Calculated properties

Within mBEEF, Y2ZrP3 in No. 164 is found to have a formation energy of -1.7 eV/atom.
Within r²SCAN, Pt2RhAl3 in No. 123 is found to have a formation energy of -1.0 eV/atom.
Rb2I3BrF2 in No. 63 (ordered, space group Amm2, 50% unlike pairs) was studied in PET-MAD-S 1.6+D3(BJ) (machine-learned potential), where its formation energy equals -1.7 eV/atom.
Pb2CuO2ClBr in No. 107 was studied in rSCAN (remark: doubtful: it includes the strain energy of another functional's geometry), where its formation energy equals -1.1 eV/atom.
Within vdW-DF-cx, Hf3Ir5 in No. 55 (remark: doubtful: it includes the strain energy of another functional's geometry) is found to have a formation energy of -0.9 eV/atom.
CaMnWO6 in No. 149 was studied in r²SCAN, where its formation energy equals -2.6 eV/atom.
Pd3Ni3Ag2AuSn6 in No. 146 was studied in LDA (remark: doubtful: it includes the strain energy of another functional's geometry), where its formation energy equals -0.3 eV/atom.
HfTiSe4 in C2/c was studied in rVV10, where its formation energy equals -1.2 eV/atom.
Within WC, KH2PO3Se in No. 8 is found to have a formation energy of -1.5 eV/atom.
Within GGA-PBEsol, In2AsPO6 in No. 160 is found to have a formation energy of -1.5 eV/atom.
PdPbI6 in No. 166 was studied in HSE (remark: doubtful: it includes the strain energy of another functional's geometry), where its formation energy equals -0.4 eV/atom.
KLaTa2O6 in No. 225 was studied in SCAN, where its formation energy equals -3.0 eV/atom.
Within rev-vdW-DF2, Ge3PO4F3 in No. 146 is found to have a formation energy of -2.0 eV/atom.
Within HSE, YNi2Pb in No. 194 (remark: doubtful: it includes the strain energy of another functional's geometry) is found to have a formation energy of -0.4 eV/atom.
Within GGA-PBEsol, CsRbCd2Bi2 in No. 99 is found to have a formation energy of -0.3 eV/atom.
CoNi3GeSi3 in No. 6 was studied in r²SCAN, where its formation energy equals -0.4 eV/atom.